{"formula": "GeO4Ti", "sg": "Pmmm, no. 47", "xc": "r2SCAN", "E_form [eV per atom]": -2.6}
{"formula": "PbSe4", "sg": "P21", "xc": "r2SCAN+rVV10", "E_form [eV per atom]": -0.2}